Calculated properties

transition-state theory on rev-vdW-DF2//r²SCAN+rVV10 predicts that the reaction O-H* + GaCl3 → O-GaCl2* + HCl on amorphous SiO2 with 4.1 OH per nm² (1.45 nm² cell, gas at 10 Pa) (remark: not checked against measurements; one patch of a glass that a learned potential made; the reference surface relaxed to a lower form; the slab has a lower form) has an E_a,des of the gaseous product at 250 °C (Arrhenius) of 0.27 eV and a log10[k_des(product) (s⁻¹)] at 250 °C of 13.0.